{"compound": "the gas-phase dissociative ionization e⁻ + TeH(CF3) → TeH + CF3⁺ + 2 e⁻", "method": "CCSD(T)//ωB97X-D3(BJ)", "remark": "not checked against measurements", "thermodynamic threshold (T = 0 K) [eV]": 11.18}